According to vdW-DF-cx, a neutral native oxygen interstitial in VY2AsO8 in I-4m2, tetragonal (vs. pure elements, 36 atoms/cell) (remark: doubtful: it includes the strain energy of another functional's geometry) has a defect formation energy of 0.9 eV.

At the PET-MAD-S 1.6 (machine-learned potential) level, neutral nitrogen in an interstitial position in CuAgRhY3Mg3 in P3, trigonal (vs. pure elements, 27 atoms/cell) shows a defect formation energy of -1.9 eV.